Within DFT-PBEsol, PtInSn in F$\bar{4}$3m, cubic (uniaxial [001] strain of +3.6%) is found to have a mass density of 10.73 g/cm3, a mean NN distance of 2.784 angstrom, a distance from indium to the closest atom in its first coordination shell of 2.784 angstrom, a longest In–neighbour distance in the first coordination sphere of 2.784 angstrom and a mean lateral strain ε$_{lat}$ of -1.247 %. Zn$_{2}$STe in P$\bar{4}$m2, tetragonal was studied in DFT-PBEsol, where its mass density equals 5.177 g/cm3, its mean NN distance equals 2.426 angstrom, its unit-cell parameter a equals 4.048 angstrom, its lattice parameter c equals 5.684 angstrom and its average of the 4 shortest interatomic distances from the Zn site equals 2.477 angstrom. Within DFT-PBEsol, VAl in P$\bar{6}$m2, hexagonal is found to have a mass density of 4.553 g/cm3, a mean NN distance of 2.700 angstrom, a unit-cell parameter a of 2.738 angstrom, a lattice parameter c of 4.378 angstrom and an average of the 12 shortest interatomic distances from the V site of 2.719 angstrom. Within DFT-PBEsol, Sr2TiSnO6 in I4/m is found to have a mass density of 5.825 g/cm3, a mean NN distance of 2.089 angstrom, a unit-cell parameter a of 5.577 angstrom, a lattice parameter c of 8.024 angstrom and an average of the 6 shortest interatomic distances from the Ti site of 1.954 angstrom. Within DFT-PBEsol, rock-salt TiC is found to have a mass density of 5.026 g/cm3, a mean NN distance of 2.147 angstrom, a unit-cell parameter a of 4.293 angstrom and an average of the 6 shortest interatomic distances from the Ti site of 2.147 angstrom. Experiment gives it a density of 4.93 g/cm³ (face-centred cubic, 298 K) and a = 4.327 Å (NaCl type, bulk). BSbO$_{4}$ in I4$_{1}$/amd, tetragonal was studied in DFT-PBEsol, where its mass density equals 5.994 g/cm3, its mean NN distance equals 1.579 angstrom, its unit-cell parameter a equals 6.262 angstrom, its lattice parameter c equals 5.555 angstrom and its average of the 8 shortest interatomic distances from the Sb site equals 2.084 angstrom. Within DFT (LDA), BaSrZrSnO$_{6}$ in F$\bar{4}$3m, cubic ((001) in-plane biaxial strain of +1%) is found to have a mass density of 6.412 g/cm3, a mean NN distance of 2.208 angstrom, a distance from tin to the closest atom in its first coordination shell of 2.018 angstrom, a longest Sn–neighbour distance in the first coordination sphere of 2.052 angstrom and an ε$_{⊥}$ (normal to the (001) plane) of -0.556 %. GeScSbS4 in I-4m2 was studied in DFT-PBE, where its mass density equals 3.930 g/cm3, its mean NN distance equals 2.622 angstrom, its unit-cell parameter a equals 5.382 angstrom, its lattice parameter c equals 10.72 angstrom and its average of the 6 shortest interatomic distances from the Sc site equals 2.649 angstrom.